First-principles data

GeSi3 [Cmcm], (001) surface, 5.9 Å film, hydrogen-capped by PBEsol => electron affinity χ 3.37 eV
3R-MoS2 [R3m], sheet, 4 layers by PBE+D3(BJ) (remark: doubtful) => electron affinity χ 4.41 eV; vs experimental value: MoS2 (P63/mmc): electron affinity = 4 eV
SnPtSe4 [P2/m], sheet, 1 layer by LDA => electron affinity χ 4.82 eV
InTe (indium(II) telluride) [R3m, no. 160], atomically thin sheet, 1-layer slab by PBE+D3(BJ) => electron affinity χ 3.80 eV
Ga3PAsSb [P3m1], (11-20) surface, 4.1 Å film by PBEsol => electron affinity χ 3.77 eV
BiSbSe3 [Cm, no. 8], atomically thin sheet, 1-layer slab by PBE+D3 (remark: doubtful) => electron affinity χ 4.91 eV
SrSnS3 [Pnma], (010) surface, 5.8 Å film by PBE => electron affinity χ 4.49 eV
Li4NCl(11-20) surface [R-3m, no. 166], film 7.2 angstroms in thickness by LDA => electron affinity χ 2.29 eV
wurtzite GaAs [P63mc], (10-10) surface, 13.7 Å film by revPBE+D3(BJ) => electron affinity χ 3.72 eV; vs experimental value: GaAs (cubic, F-43m): electron affinity = 4.07 eV
BiSb3Se3Te3(010) surface [Cm, no. 8], film 8.3 angstroms in thickness by PBE => electron affinity χ 3.99 eV
Sr2FeH6(111) surface [Fm-3m, no. 225], film 17.2 angstroms in thickness by TPSS (remark: doubtful) => electron affinity χ 0.86 eV
ilmenite-type zinc tin trioxide(0001) surface, film 19.1 angstroms in thickness by WC => electron affinity χ 5.23 eV